DFT results

BEEF-vdW gives InSb (indium antimonide) (+2.4% uniaxial strain along [001]) a strain energy of 2.181 meV per atom and an axial stress under uniaxial loading (tensile positive) of 0.811 GPa.

PET-OMAD-S (machine-learned potential) predicts that CsRbV2N4 (F-43m) (+2% uniaxial strain along [110], other dimensions held) has a strain energy of 3.601 meV per atom and an axial stress under uniaxial loading (tensile positive) of 3.282 GPa.

PET-OMAD-S+D3(BJ) (machine-learned potential) gives Pd2TlRbCs2S4 (Cm, monoclinic) (+2.25% shear strain between [001] and [010]) a strain energy of 1.444 meV per atom and a shearing stress (τ) of 0.815 GPa.

MACE-MPA-0 (machine-learned potential) predicts that the Ta-Pt compound TaPt2 (Cmcm, orthorhombic) (+0.75% uniaxial strain along [100]) has a strain energy of 1.001 meV per atom and an axial stress under uniaxial loading (tensile positive) of 2.586 GPa.

GGA-PBEsol gives reidite (ZrSiO4) (I41/a, tetragonal) (+0.8% biaxial strain in the (001) plane) a strain energy of 1.886 meV per atom and a half-trace of the in-plane stress tensor (compression negative) of 3.827 GPa.

r2SCAN+D3(BJ) gives 1T-HfSe2 (P-3m1, trigonal) (-2.4% uniaxial strain along [11-20], other dimensions held) a strain energy of 6.255 meV per atom and an axial stress under uniaxial loading (tensile positive) of -3.311 GPa.

r²SCAN gives TaNb5S6 (tantalum niobium sulfide) (P-31m, trigonal) (+2% biaxial strain in the (0001) plane) (remark: doubtful) a strain energy of 10.71 meV per atom.

WC gives BeZnS2 (beryllium zinc sulfide) (P3m1, trigonal) (-3% uniaxial strain along [1-100]) a strain energy of 5.765 meV per atom and an axial stress under uniaxial loading (tensile positive) of -3.494 GPa.

SevenNet-l3i5 (machine-learned potential) gives Sc2ZrN3 (scandium zirconium nitride) (Immm, orthorhombic) (-1.5% uniaxial strain along [010], other dimensions held) a strain energy of 3.695 meV per atom and an axial stress under uniaxial loading (tensile positive) of -6.931 GPa.

MACE-MPA-0 (machine-learned potential) gives YMn2Ga2C (P4/mmm) (-2% uniaxial strain along [100]) a strain energy of 3.866 meV per atom and an axial stress under uniaxial loading (tensile positive) of -4.301 GPa.

GGA-PBEsol predicts that ordered Mg0.5Zn0.5SiSb1.5P0.5 (P1, triclinic) (-0.8% uniaxial strain along [001]) has a strain energy of 0.397 meV per atom and an axial stress under uniaxial loading (tensile positive) of -0.612 GPa.

PET-OMat-S (machine-learned potential) predicts that B2PAs (Pmc21, orthorhombic) (+1.2% biaxial strain in the (001) plane) has a strain energy of 4.377 meV per atom and a half-trace of the in-plane stress tensor (compression negative) of 4.426 GPa.